First-principles data

orthorhombic AlGaTe₅ [Cmc2₁] | TM | computed bandgap energy: 0.95 eV
L12-ordered CrPt₃, (3 1 1)-oriented surface, 5.8 Å thick film | r²SCAN | computed bandgap energy: 0.00 eV
Ni₄ZnO₅, film with its surfaces parallel to the (001) planes, approx. thickness: 7 Å, orientation: {110} (parent cubic basis) | HSE06 (remark: not the ground state; doubtful) | computed bandgap energy: 0.80 eV
Pb5STe4 [C2/m], (110) surface, 8.5 Å film | r²SCAN | computed bandgap energy: 1.19 eV
trigonal AuInSb [P3m1], (112̄0)-oriented surface, 10.1 Å thick film | LDA | computed bandgap energy: 0.00 eV
orthorhombic MgScPt [Pnma] | LDA | computed bandgap energy: 0.00 eV
monoclinic HfTaNb₂S₈ [C2/m], two-dimensional structure, 2-layer slab | HSE06+D3(BJ) | computed bandgap energy: 0.00 eV
orthorhombic RbAuSe [Cmcm], (1 0 0)-oriented surface, 10.1 Å thick film | HSE06 | computed bandgap energy: 2.50 eV